Calculated properties

DyCuSn (P6_3/mmc)
functional: r²SCAN
wavelength (dip in reflectance): 440 nm
reflectance (dip in reflectance): 33 %

Ba8W3Re2O24 (R-3m)
functional: r²SCAN
field gradient Vzz (Re): 7.32 ×10²¹ V/m²
field gradient's asymmetry (Re): 0.00
quadrupole coupling size (Re): 343 MHz
highest NQR line (Re): 103 MHz

Bi4InTe7 (P-3m1)
functional: r²SCAN+rVV10
colour CIELAB (L*): 84
colour CIELAB (a*): -2
colour CIELAB (b*): -6
colour CIELAB (C*): 7

RbCuHfSe2S (Cmcm)
functional: r²SCAN
electron mass (along a): 0.23 m_e
electron mass (along c): 3.5 m_e
electron mass (along b): 7.5 m_e

Tl2BaGeBr6 (P2_1/c)
functional: r²SCAN+rVV10
energy above hull: 69 meV/atom
cohesive energy: 3.25 eV/atom
density: 5.34 g/cm³
formation energy with spin-orbit coupling: -1.227 eV/atom

LaNi2Al3 (Cmcm)
functional: r²SCAN
wavelength (dip in reflectance): 650 nm
reflectance (dip in reflectance): 48 %

Pd8AuBi2 (Imm2)
functional: r²SCAN
field gradient Vzz (Bi): 18.7 ×10²¹ V/m²
field gradient's asymmetry (Bi): 0.88
quadrupole coupling size (Bi): 190 MHz
highest NQR line (Bi): 29.6 MHz

K3Ca2PtO6 (C2/m)
functional: r²SCAN
states at the Fermi level per eV per atom of its element (Ca 3d): 0.061
states at the Fermi level per eV per atom of its element (Pt 5d): 2.27
states at the Fermi level per eV per atom of its element (O 2p): 0.59

TiNb2Au (P4/mmm)
functional: r²SCAN
electrons per atom (filled shells, Ti 3d): 2.8
band centre from the Fermi level (filled shells, Ti 3d): -1.53 eV
electrons per atom (filled shells, Nb 4d): 4.4
band centre from the Fermi level (filled shells, Nb 4d): -1.76 eV
electrons per atom (filled shells, Au 5d): 9.4
band centre from the Fermi level (filled shells, Au 5d): -5.42 eV

NiCoO3 (P-1)
functional: HSE06
calculated least direct gap: 2.11 eV

double perovskite NaLaMgWO6 (C2/m)
functional: r²SCAN
distance to the next valence band: 0.06 eV

Ca6Pt5Au (Immm)
functional: r²SCAN
mean Bader basin volume (Ca): 12.7 Å³
mean Bader basin volume (Pt): 30.0 Å³
mean Bader basin volume (Au): 29.0 Å³

Sr2Ag2Sn (P4/mbm)
functional: r²SCAN
electrons per atom (filled shells, Ag 4d): 9.9
band centre from the Fermi level (filled shells, Ag 4d): -5.09 eV
electrons per atom (filled shells, Sn 5s): 1.8
band centre from the Fermi level (filled shells, Sn 5s): -6.98 eV
electrons per atom (filled shells, Sn 5p): 3.7
band centre from the Fermi level (filled shells, Sn 5p): -1.65 eV

TaPd7 (I4/mmm)
functional: r²SCAN
permittivity at 633 nm (ε1): -10
permittivity at 633 nm (ε2): 30

Nb2CuAs (P2_1/m)
functional: r²SCAN
reflectance (450 nm): 50 %
reflectance (550 nm): 51 %
reflectance (633 nm): 53 %
reflectance (650 nm): 54 %

K2NiVS4 (Fddd)
functional: r²SCAN+rVV10
energy above hull: 0.0 meV/atom
cohesive energy: 4.17 eV/atom
density: 2.77 g/cm³

NaHgSb (P63mc)
functional: r²SCAN+rVV10
permittivity at 633 nm (ε1): 17
permittivity at 633 nm (ε2): 19

Cs2CePa2Se6 (C2/m)
functional: r²SCAN+rVV10
states at the Fermi level per eV per atom of its element (Ce 5d): 0.18
states at the Fermi level per eV per atom of its element (Ce 4f): 0.79
states at the Fermi level per eV per atom of its element (Pa 6d): 0.40
states at the Fermi level per eV per atom of its element (Pa 5f): 1.03
states at the Fermi level per eV per atom of its element (Se 4p): 0.028

Tb4Co3Ga16 (P4/mmm)
functional: r²SCAN
colour CIELAB (L*): 80
colour CIELAB (a*): 0.00
colour CIELAB (b*): 0.00
colour CIELAB (C*): 0.00

Sr2Ag3InSb4 (P-4m2)
functional: r²SCAN+rVV10
reflectance (450 nm): 48 %
reflectance (550 nm): 47 %
reflectance (633 nm): 41 %
reflectance (650 nm): 40 %

HfTi2Fe3 (P4/mmm)
functional: r²SCAN
sizes of spin moments (with spin-orbit coupling, Ti): 0.30 μB

La2Pt6GaB (I4mm)
functional: r²SCAN
electrons per atom (filled shells, Ga 4s): 1.1
band centre from the Fermi level (filled shells, Ga 4s): -7.74 eV
electrons per atom (filled shells, Ga 4p): 2.3
band centre from the Fermi level (filled shells, Ga 4p): -3.74 eV
electrons per atom (filled shells, B 2p): 2.4
band centre from the Fermi level (filled shells, B 2p): -4.57 eV

MgPtP (Pmc2_1)
functional: r²SCAN
mean Bader basin volume (Mg): 6.0 Å³
mean Bader basin volume (Pt): 24.2 Å³
mean Bader basin volume (P): 20.9 Å³

Sn2GeAsP2 (Fmm2)
functional: r²SCAN
permittivity at 633 nm (ε1): 7.8
permittivity at 633 nm (ε2): 19